First-principles data

According to PBEsol+SOC, BaCaFeO₅Sr in Imm2, orthorhombic (under 8 GPa) has a N(E) within ~0.2 eV of EF of 0.376 states/eV per atom and a largest absolute orbital contribution to an atom's magnetic moment of 0.059 Bohr magnetons.